crystal	space group	system	theory	remark	result
RhCo7	P-6m2	Ir substituting for Co (site 1 of 3), 1 in 21	optB88-vdW	-	density of states within about 0.4 eV of the Fermi energy 1.267 states/eV per atom; spin polarization near EF -13.09 %; total spin moment per cell 32.68 Bohr magnetons; maximum local spin moment 1.634 Bohr magnetons
Cd3Hg2Se3S2	#8	-	PET-MAD-S 1.6 (machine-learned potential)	-	V/N 27.7 Å³ per atom
SrNbO3	#140	(100) slab, film thickness 5.7 Å	hybrid DFT (HSE06)	doubtful: it includes the strain energy of another functional's geometry	surface energy per unit area 1.27 J m-2
Cs2CuAuBr6	#139	(100) slab, film thickness 11.3 Å	DFT (r2SCAN)	-	CBM depth below vacuum 5.34 eV
NiCu2Al	#123	point defect Zn_Al, x_Zn = 12.5%	DFT (PBEsol)	-	density of states within about 0.4 eV of the Fermi energy 0.406 states/eV per atom
Ti5Zn2Al	I4/mmm	(100) surface, 4.0 Å film	DFT (PBEsol)	-	surface energy per unit area 1.87 J m-2
FeCo2Ni2	#160	-	vdW-DF2	-	calculated energy gap 0.00 eV
SrO2	C2/c	(010) surface, 7.6 Å film	hybrid DFT (HSE06)	-	surface energy per unit area 0.97 J m-2
rock-salt LaSe	-	-	DFT (PBEsol)	-	density of states within about 0.4 eV of the Fermi energy 0.550 states/eV per atom; highest Γ-point phonon frequency of the simulation cell 187.9 1/cm
Sn3Ge7	#119	-	SCAN	-	density of states within about 0.4 eV of the Fermi energy 0.103 states/eV per atom
Cu4In3Sn3BiSb	Pm	-	HSEsol	-	calculated energy gap 0.00 eV
Sc2Pt2Ga	-	(100) film, about 8 Å thick (on the ordered crystal's own axes), with In for the outermost Ga	HSE12s+SOC	-	density of states within about 0.2 eV of the Fermi energy 0.493 states/eV per atom
Zn7S4Te3	#160	neutral point defect Cu_i, supercell size: 42 atoms	hybrid DFT (HSE06)	doubtful	calculated maximum gap around the Fermi energy 1.240 eV; total spin moment per cell 0.500 Bohr magnetons; maximum local spin moment 0.060 Bohr magnetons
CdZnS2	#115	neutral point defect V_Cd, pure-element reservoirs, 32-atom supercell	MACE-MPA-0 (machine-learned potential)	-	formation energy 2.82 eV
Ti4GeC2P	P-6m2	neutral Ti vacancy (site 2 of 2), 32-atom cell, from the pure elements	hybrid DFT (HSE06)	doubtful: it includes the strain energy of another functional's geometry	formation energy 5.35 eV
Nb3Cr5N4	P4mm	Ti substituting for Cr (site 2 of 5), 1 in 20	DFT (r2SCAN)	doubtful	density of states within about 0.4 eV of the Fermi energy 0.326 states/eV per atom; spin polarization near EF -18.63 %; total spin moment per cell 6.269 Bohr magnetons; maximum local spin moment 2.503 Bohr magnetons
Al4CO4	#36	point defect Ni_Al (site 2 of 3), 1/24 substitution	MGGAC	-	total spin moment per cell 3.014 Bohr magnetons; maximum local spin moment 1.967 Bohr magnetons
In7Al	#225	-	BLYP	doubtful	density of states within about 0.4 eV of the Fermi energy 0.585 states/eV per atom
Nb2IrAl3	-	(10-10) slab, film thickness ~9 Å, plane indexed on the ordered lattice	HISS	-	calculated energy gap 0.00 eV
AlSiP	#156	point defect In_Al (next to 3 P and 1 Si), 1/18 substitution	DFT (PBEsol)	-	ΔE_sub 0.66 eV
Cu2ZnO3	#59	(100) slab, film thickness 7.8 Å	MACE-MPA-0 (machine-learned potential)	-	surface energy per unit area 0.75 J m-2
La2ZnVO6	#148	(11-20) slab, film thickness 5.6 Å	r2SCAN+D3(BJ)	-	net magnetization 0.10 μ_B/atom
FeCo2Ni	P4mm	(110) surface, 3.5 Å film	HISS	-	density of states within about 0.2 eV of the Fermi energy 0.137 states/eV per atom; spin polarization near EF 99.95 %; maximum local spin moment 3.292 Bohr magnetons
Y3AuZn2	#123	(110) slab, film thickness 10.0 Å	DFT (PBEsol)	-	electron work function 3.52 eV